1. atomic Cl adsorbed on Ni(111): optB88-vdW//rev-vdW-DF2 (remark: the same calculation in rev-vdW-DF2 missed its lab check) adsorption energy, with more negative values meaning stronger binding -3.60 eV, formation energy relative to HCl(g) and H₂(g) -1.40 eV
2. NiSi (#62), randomly distributed H interstitials, concentration of 6.2 per 100 host sites: PBEsol root-mean-square displacement of atoms from their ideal lattice positions 0.05 angstrom, largest principal strain against the perfect crystal at equal volume (in any cell, uncertain by up to 2 points) 1.9 %, average interstitial–Si coordination number 2, average interstitial–Ni coordination number 3
3. amorphous Si₃N₄ film surface with NH₂ and NH site densities of 4.3 and 4.3 nm⁻², respectively, H2 adsorbed on a full inhibitor layer of HCOOH (bound by HCOOH + NH2* → CHO2* + NH3; 4.3 per nm²), cell footprint 1.16 nm²: optB88-vdW//r2SCAN+rVV10 (remark: r2SCAN+rVV10 missed its lab check on layers' densities and losses; one patch of a glass that a learned potential made; the slab has a lower form) adsorption energy for molecular (undissociated) adsorption, negative if favourable -0.13 eV
4. intermediate minimum on the reaction profile for Si–O scission by OH⁻ in the water-solvated SiO₂ model cluster Si(OH)₃-OSiH₃, 1 further explicit water, etchant at 1 mol/L, associative path; at this point: adduct: ωB97M-V/SMD//B3LYP-D4 Si-O Wiberg bond order (bond to the leaving group) 0.53, IAO partial charge of the central Si 1.86 e, IAO partial charge of the leaving oxygen atom -1.05 e
5. Ta_4 on clean TaC(100), lowest-lying isomer found, unreacted with the support: PBEsol (remark: the same calculation in r2SCAN+rVV10 missed its lab check; rests on an intact structure that is metastable against reacting with the surface) detachment energy of one atom to an isolated adatom 3.57 eV
6. reaction Ru(EtCp)2* → Ru(cyclo[C(CHCH3)CHCHCHCH])(EtCp)* + H* on Ru(0001) precovered with 0.6 (EtCp) per nm², 1.59 nm² of surface per periodic cell: RPBE//rev-vdW-DF2 (remark: the reactant is unbound in this method, so this means little) forward activation barrier from the adsorbed reactant 0.89 eV
7. W (#229), (5 4 1̄) face, miscut from (110), without reconstruction: r2SCAN+rVV10 on rescaled PBEsol geometries (remark: not checked against measurements) surface energy 4.1 J m⁻²
8. decomposition of adsorbed Al(acac)(CH₃CH(CH₂)CH₃)2 to adsorbed Al(acac)(CH₃CH(CH₂)CH₃) and adsorbed CH₃CH(CH₂)CH₃ on the Al/Ir-terminated (110) surface of IrAl, acac: acetylacetonate: RPBE//rev-vdW-DF2 (remark: this method puts whole depositions too far uphill) surface reaction energy ΔE, each adsorbate in its own cell -1.01 eV
9. Si_Hf in the Ru(0001)/a-HfO₂/Ru(0001) stack, at interface 1, 3.0 Å away from the last atomic plane of the electrode, bonded to 5×O and 3×Ru, 10.5×10¹³ cm⁻²: r2SCAN (remark: one site in one model; includes another atom's leaving its site; includes a wider rearrangement of the stack; not checked against measurements) formation energy ΔE_form at μ_e = electrode Fermi energy (reference phases: Si and HCP Hf) 2.17 eV
10. SiHCl₂* on Si-terminated NiSi₂(111): RPBE//rev-vdW-DF2 (remark: the same calculation in rev-vdW-DF2 missed its lab check) formation energy taking HCl(g), SiH₄(g) and H₂(g) as reference states -1.64 eV
11. aqueous-phase ligand exchange between [MoF₅(H₂O)] and F⁻ yielding [MoF₆]⁻ + H₂O: r2SCAN-D4/SMD//B3LYP-D4 with no outer waters (remark: the same calculation in ωB97M-V/SMD missed its lab check; the method's mean absolute error on like measurements is 8.8 log units) log10 K_assoc at T = 25 °C 25.6
12. entrance-channel complex for gas-phase formation of CH₃Si(CH₃)₂SiH₂Cl from SiH(CH₃)₃ and SiHCl by insertion, S = 0: ωB97X-D3(BJ) entropy relative to the separated reactants at 298 K and 1 bar -145.5 J/(mol K), Hirshfeld fragment charge (first reactant) 0.19 e